Computed values

Task: estimate the r2SCAN+rVV10 result for the band of the bend of OH bonded to two Al (the highest in wavenumber of 3 such; 4 modes per cell) at the reacting site before the step O-H* + O-HfCl3* → (O)2HfCl2* + HCl (earlier: HfCl4 binds at O-H and loses Cl as HCl) on OH-terminated α-Al2O3(0001) with 15.3 bridging OH nm⁻² (1.4 nm² cell) (remark: such values missed their lab check in r2SCAN+rVV10).
Answer: harmonic frequency ω of the band's lowest-frequency mode 918 cm⁻¹, ω_harm (highest mode of the band) 981 cm⁻¹, ν̃_harm (E ⊥ surface) 941 cm⁻¹ and harmonic frequency for in-plane polarization 947 cm⁻¹

Task: estimate the r2SCAN+rVV10 result for the band of the N-C stretch of CH3 bonded to N (the 3rd highest in wavenumber of 3 such; 2 modes per cell) at the reacting site after the step N-H* + Hf(NEtMe)4 → N-Hf(NEtMe)3* + HNEtMe on β-Si3N4(0001) with 6.0 NH2 and 6.0 NH per nm² (1.5 nm² cell) (remark: such values missed their lab check in r2SCAN+rVV10; the product may have lower forms).
Answer: harmonic frequency ω of the band's lowest-frequency mode 995 cm⁻¹ and ω_harm (highest mode of the band) 1006 cm⁻¹

Task: estimate the r2SCAN+rVV10 result for the band of the bend of SiH bonded to three Si (2 modes per cell) at the reacting site before the step SbH3(g) → SbH2* + H* (at two bonded surface atoms (bare Si and bare Si)) on Si(110) surface with all other sites capped by H (1.3 nm² cell).
Answer: harmonic frequency ω of the band's lowest-frequency mode 615 cm⁻¹ and ω_harm (highest mode of the band) 631 cm⁻¹

Q: What does r2SCAN+rVV10 give for the band of the torsion of CH3 bonded to N (mixed with the skeletal bend at Si bonded to two C, N and O; skeletal bend at Si bonded to four O; 2 modes per cell) at the reacting site after the step O-H* + SiMe3(NMe2) → O-SiMe2(NMe2)* + CH4 on a-SiO2 surface at a coverage of 4.1 OH/nm² (1.5 nm² cell) (remark: such values missed their lab check in r2SCAN+rVV10; one small patch, and a learned potential made the glass; noisy force constants; the product may have lower forms; less sure, as it couples to atoms that were held)?
A: The harmonic frequency ω of the band's lowest-frequency mode is 301 cm⁻¹ and the ω_harm (highest mode of the band) is 332 cm⁻¹.

Task: estimate the r2SCAN+rVV10 result for the band of the rock of SiH3 bonded to Si (mixed with the motion of the slab's own bonds; 2 modes per cell) at the reacting site after the step SiH4(g) → SiH3* + H* (at the two atoms of one dimer (bare Si and bare Si)) on clean Si0.25Ge0.75(001)-2×1 (2.5 nm² cell) (remark: the product may have lower forms).
Answer: harmonic frequency ω of the band's lowest-frequency mode 516 cm⁻¹ and ω_harm (highest mode of the band) 524 cm⁻¹

Task: estimate the r2SCAN+rVV10 result for the band of the O-H stretch of hydrogen-bonded OH bonded to two Hf (4 modes per cell) on aminated monoclinic HfO2(001), with 3.8 bridging NH2 and 3.8 bridging OH per nm² (1.1 nm² cell) (remark: such values missed their lab check in r2SCAN+rVV10).
Answer: harmonic frequency ω of the band's lowest-frequency mode 3061 cm⁻¹ and ω_harm (highest mode of the band) 3078 cm⁻¹

Task: estimate the r2SCAN+rVV10 result for the band of the Si-O stretch of OH bonded to Si (mixed with the motion of the slab's own bonds; 2 modes per cell) at the reacting site before the step O-H* + SiMe3(NMe2) → O-SiMe3* + HNMe2 on 4H-SiC(0001) with one Si–OH bond at every outermost Si atom (1.0 nm² cell) (remark: an idealized termination).
Answer: harmonic frequency ω of the band's lowest-frequency mode 852 cm⁻¹, ω_harm (highest mode of the band) 872 cm⁻¹, ν̃_harm (E ⊥ surface) 872 cm⁻¹ and harmonic frequency for in-plane polarization 862 cm⁻¹

Q: What does r2SCAN+rVV10 give for the band of the rock of SiH2 bonded to two Ge (2 modes per cell) at the reacting site before the step H* + H* → H2(g) (with both atoms from the first of two neighbouring top atoms that aren't dimerised (SiH-H and SiH-H); each site atom also has an outer H) on H-covered Ge(001)-2×1, with its top layer of Si (2.6 nm² cell)?
A: The harmonic frequency ω of the band's lowest-frequency mode is 367 cm⁻¹ and the ω_harm (highest mode of the band) is 401 cm⁻¹.

Q: What does r2SCAN+rVV10 give for the band of the bend of OH bonded to Ga (6 modes per cell) on GaAs(110) passivated with one OH group on every outermost Ga and one H atom on every outermost As (1.4 nm² cell)?
A: The harmonic frequency ω of the band's lowest-frequency mode is 840 cm⁻¹ and the ω_harm (highest mode of the band) is 856 cm⁻¹.